Q: What does SevenNet-0 (machine-learned potential) give for TiTaAu (P4/nmm)?
A: The mean atomic volume is 17.6 Å³ per atom.

Q: What does r2SCAN give for cubic RhNiZn2 intermetallic (Fm-3m)?
A: The mean atomic volume is 12.5 Å³ per atom.

Task: estimate the r2SCAN result for trigonal Cd5HgSe2Te4 (P3m1).
Answer: mean atomic volume 33.1 Å³ per atom

Task: estimate the PET-OMAD-S (machine-learned potential) result for orthorhombic La2Lu3ZrGa4 intermetallic (C222).
Answer: mean atomic volume 24.9 Å³ per atom

Q: What does SCAN+rVV10 give for orthorhombic Li2MgCl4 (lithium magnesium chloride) (Cmmm)?
A: The mean atomic volume is 18.7 Å³ per atom.

Q: What does PET-OMAD-S (machine-learned potential) give for tetragonal AgCu intermetallic (P4/mmm)?
A: The mean atomic volume is 14.0 Å³ per atom.

Task: estimate the r2SCAN result for Mg2Cd2HgTe5 (Imm2) (-0.8% biaxial strain in the (100) plane).
Answer: mean atomic volume 34.4 Å³ per atom

Q: What does PET-MAD-S 1.6 (machine-learned potential) give for tetragonal AsB2P (P-4m2) (under 12 GPa pressure)?
A: The mean atomic volume is 11.8 Å³ per atom.

Task: estimate the PBEsol result for monoclinic Mg2CdHgSe4 (magnesium cadmium mercury selenide) (Pm) ((100)-plane biaxial strain: +1.5%).
Answer: mean atomic volume 28.6 Å³ per atom

Task: estimate the HSE06 result for tetragonal HfRu2B2 (hafnium ruthenium boride) (I4/mmm).
Answer: mean atomic volume 12.0 Å³ per atom

Task: estimate the HISS result for monoclinic GeSi3 (P2/m).
Answer: mean atomic volume 20.5 Å³ per atom

Task: estimate the PBEsol result for rhombohedral BaCaF2 (barium calcium fluoride) (R-3m) (under uniaxial strain of +0.8% in the [11-20] direction).
Answer: mean atomic volume 25.6 Å³ per atom

Q: What does r2SCAN give for rhombohedral InGa2Ge (indium gallium germanide) (R-3m)?
A: The mean atomic volume is 20.6 Å³ per atom.

Task: estimate the r2SCAN+D3(BJ) result for trigonal S2Se4Zr3 (P3m1).
Answer: mean atomic volume 24.6 Å³ per atom

Q: What does r2SCAN+rVV10+SOC give for monoclinic Nb10SnPb intermetallic (C2/m)?
A: The mean atomic volume is 18.5 Å³ per atom.

Task: estimate the PBEsol result for orthorhombic N2OTi2 (Cmc21).
Answer: mean atomic volume 16.2 Å³ per atom